Calculated properties

ordered In0.875Al0.125Sb (space group Pmm2), -4.5% uniaxial strain along [001] by r2SCAN-L -> calculated E_gap 0.00 eV
AgGa2S3Cl (space group Cm) by LDA -> mean atomic volume 21.5 Å³/atom
TaPt (space group Pm-3m), on the lattice of TaCo by LDA -> N(E) within ~0.2 eV of EF 1.062 states/eV per atom, mean Fermi speed 6.058 10⁵ m/s
MnNi2Al (space group P4/mmm) by PET-OMat-S (machine-learned potential) -> mean atomic volume 12.1 Å³/atom
V2W4C3N3 (space group P3m1) by PBEsol (remark: without LO-TO splitting) -> maximum zone-center phonon frequency (no LO-TO splitting) 736 cm^-1
ordered Mg0.5Cd0.5Cu2O3 (space group Pmm2) by LDA (remark: doubtful: it includes the strain energy of another functional's geometry) -> enthalpy of formation -1.23 eV atom⁻¹
ordered InTe0.5Se0.5 (space group Fmmm) by r²SCAN -> a 7.049 Å, length of lattice vector b 11.88 Å, c-axis length 11.89 Å, ρ_calc 5.819 g/cm³, mean nearest-neighbour (NN) spacing 2.901 Å, shortest Se–neighbor distance in the first coordination shell 2.630 Å
MgGa6Al (space group P4/mmm) by LDA -> N(E) within ~0.2 eV of EF 0.370 states/eV per atom
La2Rh4FeP3 (space group P-4m2) by rMGGAC -> calculated E_gap 0.00 eV
Ba2Pt2Pd2Sb3 (space group I-4m2) by HSE06 -> mean atomic volume 25.5 Å³/atom
Ga2B2P3Sb (space group R3m) by PBEsol -> hole effective mass mh* harmonically averaged over directions 0.236 m_e
FeRh4AuGa2 (space group P4/mmm), on the lattice of FeRh4CuGa2 by r²SCAN -> mean nearest-neighbour (NN) spacing 2.560 Å, mean distance between the gold site and the 8 closest atoms 2.630 Å